crystal	space group	case	method	remark	work function φ [eV]
MoSi2	-	(101) film, about 12 Å thick, with Al for the outermost Si	PBEsol+SOC	-	4.40
Ca2NiC2	P-3m1	(010) slab, 6.6 Å thick film	GGA-PBEsol	-	3.11
NiB	Pnma	(010) surface, 8.9 Å film	GGA-PBEsol	-	5.43
Ta3Ni4	I4/mmm	(100) slab, 7.8 Å thick film	GGA-PBEsol	-	4.16
MoMn2B4	Immm	(100) surface, 7.5 Å film	BEEF-vdW	-	5.19
WTi3Mo2C6	C2/m	(100) slab, 4.6 Å thick film	r²SCAN	-	4.08
Ba2TaO4	I4/mmm	(001) slab, 19.9 Å thick film	HSE06	doubtful	2.62
Ca5PdAu4	P4/mmm	(110) surface, 7.5 Å film	HSE06	-	2.87